Q: What does r²SCAN give for MnGaAl (P4/nmm)?
A: The formation energy per atom is -0.12 eV per atom.

Task: estimate the r²SCAN result for PbCaLi (P-6m2, No. 187).
Answer: formation energy per atom -0.60 eV per atom

Task: estimate the r²SCAN result for Ba2YIrO6 (Fm-3m).
Answer: theoretical density 7.42 g/cm3, energy above the convex hull of competing phases -57 meV atom⁻¹, E_coh per atom 5.85 eV per atom and density of states at the Fermi level 0.31 per eV per atom

Task: estimate the r²SCAN result for AlPtRh4Mn2B2 (P4/mbm, No. 127).
Answer: energy of the lowest non-ferromagnetic order relative to the ferromagnetic state -54 meV per magnetic atom

Task: estimate the r²SCAN+rVV10 result for TiK3S4 (Pmm2, No. 25).
Answer: volume per atom 27.1 Å³ per atom

Task: estimate the HSE06 result for TaAg3S4 (Pmn21, No. 31).
Answer: calculated E_gap 2.41 eV

Task: estimate the r²SCAN+U result for distorted trirutile Ta2CrO6.
Answer: formation energy per atom -2.91 eV per atom

Q: What does r²SCAN0 give for Rb2NaTmCl6 (Fm-3m) (remark: 4f moments left out)?
A: The net magnetization is 0.00 μ_B/atom.